First-principles data

With r2SCAN, we obtain for LaHfCuAs3 [P21/m] a magnitude of e²qQ/h at the Hf site of 385 MHz, a highest zero-field quadrupole resonance frequency of the Hf nuclei of 82.4 MHz, a V$_{zz}$ at the Cu nucleus of -2.12 ×10²¹ V/m², a η of the EFG at Cu of 0.88, a magnitude of e²qQ/h at the Cu site of 11.3 MHz and a highest zero-field quadrupole resonance frequency of the Cu nuclei of 6.32 MHz.
With r2SCAN+rVV10, we obtain for the rubidium gallium protactinium bromide RbGaPaBr$_6$ [P-31c] a magnitude of e²qQ/h at the Ga site of 1.57 MHz, a highest zero-field quadrupole resonance frequency of the Ga nuclei of 0.787 MHz, a V$_{zz}$ at the Br nucleus of -6.92 ×10²¹ V/m², a η of the EFG at Br of 0.75, a magnitude of e²qQ/h at the Br site of 51.6 MHz and a highest zero-field quadrupole resonance frequency of the Br nuclei of 28.1 MHz.
Calculations on intermetallic Sc$_2$PtZn [P4/mmm] with r2SCAN yield a magnitude of e²qQ/h at the Zn site of 6.90 MHz and a highest zero-field quadrupole resonance frequency of the Zn nuclei of 2.07 MHz.
Calculations on the thorium tantalum chloride ThTa$_6$Cl$_{18}$ [R-3] with r2SCAN+rVV10 yield a magnitude of e²qQ/h at the Ta site of 417 MHz and a highest zero-field quadrupole resonance frequency of the Ta nuclei of 89.4 MHz.
With r2SCAN, we obtain for ZrZnGaAl [Pmmm] a magnitude of e²qQ/h at the Zn site of 14.3 MHz, a highest zero-field quadrupole resonance frequency of the Zn nuclei of 4.12 MHz, a V$_{zz}$ at the Ga nucleus of 8.39 ×10²¹ V/m², a η of the EFG at Ga of 0.04, a magnitude of e²qQ/h at the Ga site of 34.7 MHz and a highest zero-field quadrupole resonance frequency of the Ga nuclei of 17.4 MHz.
Calculations on La2NiPtP2 [P-6m2] with r2SCAN yield a magnitude of e²qQ/h at the Ni site of 31.4 MHz and a highest zero-field quadrupole resonance frequency of the Ni nuclei of 15.7 MHz.
With r2SCAN, we obtain for Zr3RuRh2Ga3 [P-62m] a magnitude of e²qQ/h at the Ru site of 185 MHz, a highest zero-field quadrupole resonance frequency of the Ru nuclei of 55.4 MHz, a V$_{zz}$ at the Rh nucleus of 15.0 ×10²¹ V/m², a η of the EFG at Rh of 0.00, a V$_{zz}$ at the Ga nucleus of 4.91 ×10²¹ V/m² and a η of the EFG at Ga of 0.28.
Calculations on the calcium zinc bismuth nitride Ca$_2$ZnBiN [P4/mmm] with r2SCAN yield a magnitude of e²qQ/h at the Zn site of 39.4 MHz, a highest zero-field quadrupole resonance frequency of the Zn nuclei of 11.8 MHz, a V$_{zz}$ at the Bi nucleus of -25.1 ×10²¹ V/m², a η of the EFG at Bi of 0.00, a magnitude of e²qQ/h at the Bi site of 256 MHz and a highest zero-field quadrupole resonance frequency of the Bi nuclei of 42.7 MHz.
With r2SCAN+rVV10, we obtain for C$_{38}$H$_8$F$_{20}$Mo$_2$N$_2$O$_8$ [P-1] a magnitude of e²qQ/h at the Mo site of 2.45 MHz and a highest zero-field quadrupole resonance frequency of the Mo nuclei of 0.719 MHz.
Calculations on intermetallic BaSrAg$_2$ [Amm2] with r2SCAN yield a magnitude of e²qQ/h at the Sr site of 15.4 MHz and a highest zero-field quadrupole resonance frequency of the Sr nuclei of 2.56 MHz.
With r2SCAN, we obtain for the strontium oxide SrO$_2$ [P4$_2$/mnm] a magnitude of e²qQ/h at the O site of 18.1 MHz and a highest zero-field quadrupole resonance frequency of the O nuclei of 5.41 MHz.
Calculations on ScPtAl4Ge2 [R-3m] with r2SCAN yield a magnitude of e²qQ/h at the Ge site of 4.51 MHz and a highest zero-field quadrupole resonance frequency of the Ge nuclei of 0.751 MHz.
Calculations on intermetallic Sc$_3$MgRu$_2$ [P4/mmm] with r2SCAN yield a magnitude of e²qQ/h at the Ru site of 35.1 MHz and a highest zero-field quadrupole resonance frequency of the Ru nuclei of 10.5 MHz.
Calculations on the rubidium potassium copper fluoride Rb$_2$KCuF$_6$ [I4/m] with r2SCAN yield a magnitude of e²qQ/h at the K site of 0.096 MHz, a highest zero-field quadrupole resonance frequency of the K nuclei of 0.048 MHz, a V$_{zz}$ at the Cu nucleus of 0.084 ×10²¹ V/m², a η of the EFG at Cu of 0.01, a magnitude of e²qQ/h at the Cu site of 0.448 MHz and a highest zero-field quadrupole resonance frequency of the Cu nuclei of 0.224 MHz.
Calculations on C$_{39}$H$_{32}$CuIOP$_2$ [P1] with r2SCAN+rVV10 yield a magnitude of e²qQ/h at the O site of 10.2 MHz, a highest zero-field quadrupole resonance frequency of the O nuclei of 2.82 MHz, a V$_{zz}$ at the I nucleus of 26.5 ×10²¹ V/m², a η of the EFG at I of 0.36, a magnitude of e²qQ/h at the I site of 442 MHz and a highest zero-field quadrupole resonance frequency of the I nuclei of 129 MHz.
Calculations on the cesium mercury zinc hydride Cs$_2$HgZn$_2$H$_6$ [P-1] with r2SCAN yield a magnitude of e²qQ/h at the Zn site of 33.6 MHz and a highest zero-field quadrupole resonance frequency of the Zn nuclei of 9.46 MHz.
Calculations on Mg2Zn3Ga2 [C2/m] with r2SCAN yield a magnitude of e²qQ/h at the Ga site of 14.1 MHz and a highest zero-field quadrupole resonance frequency of the Ga nuclei of 7.57 MHz.
Calculations on intermetallic Ta$_2$RuPd [P4/mmm] with r2SCAN yield a magnitude of e²qQ/h at the Ru site of 57.1 MHz, a highest zero-field quadrupole resonance frequency of the Ru nuclei of 17.1 MHz, a V$_{zz}$ at the Pd nucleus of -2.20 ×10²¹ V/m², a η of the EFG at Pd of 0.00, a magnitude of e²qQ/h at the Pd site of 35.1 MHz and a highest zero-field quadrupole resonance frequency of the Pd nuclei of 10.5 MHz.
Calculations on CsSbCl$_6$ [C2/c] with r2SCAN+rVV10 yield a magnitude of e²qQ/h at the Sb site of 17.3 MHz and a highest zero-field quadrupole resonance frequency of the Sb nuclei of 4.82 MHz.
Calculations on the gadolinium scandium bromide GdScBr$_6$ [C2] with r2SCAN+rVV10 yield a magnitude of e²qQ/h at the Sc site of 1.47 MHz and a highest zero-field quadrupole resonance frequency of the Sc nuclei of 0.306 MHz.
Calculations on K8BaTe6 [I-42m] with r2SCAN+rVV10 yield a magnitude of e²qQ/h at the Ba site of 53.0 MHz and a highest zero-field quadrupole resonance frequency of the Ba nuclei of 26.5 MHz.
Calculations on the tantalum molybdenum arsenide Ta$_4$MoAs$_4$ [I4/m] with r2SCAN yield a magnitude of e²qQ/h at the Mo site of 4.31 MHz, a highest zero-field quadrupole resonance frequency of the Mo nuclei of 1.29 MHz, a V$_{zz}$ at the As nucleus of 10.0 ×10²¹ V/m², a η of the EFG at As of 0.45, a magnitude of e²qQ/h at the As site of 75.2 MHz and a highest zero-field quadrupole resonance frequency of the As nuclei of 38.9 MHz.
Calculations on CaCoF5 [Cm] with r2SCAN+U yield a magnitude of e²qQ/h at the Co site of 191 MHz and a highest zero-field quadrupole resonance frequency of the Co nuclei of 40.4 MHz.
Calculations on La2IrPdAs2O2 [P-4m2] with r2SCAN yield a magnitude of e²qQ/h at the As site of 19.2 MHz and a highest zero-field quadrupole resonance frequency of the As nuclei of 10.9 MHz.